1. Bi1 Pt2 Te1 (P-3m1): r2SCAN+rVV10 formation energy per atom -0.23 eV/atom
2. Cs1 O8 P1 Sb2 (C2/m): r2SCAN meta-GGA formation energy per atom -1.93 eV/atom
3. YPtAgAu (F-43m): r2SCAN meta-GGA formation energy per atom -0.69 eV/atom
4. C7H5MgNO5 (P21/c): r2SCAN+rVV10 formation energy per atom -0.81 eV/atom